Computed values

## YCr4P2 [P42/mnm]
r²SCAN results
density: 5.56 g/cm³
energy above competing phases: 97 meV/atom
cohesive energy: 4.16 eV/atom
states at Fermi level: 0.32 per eV per atom

## Hg2Cd3S4Cl2 [Cm]
DD-RSH-CAM with spin-orbit coupling results
calculated excess of the least direct gap over the band gap by DD-RSH-CAM: 0.02 eV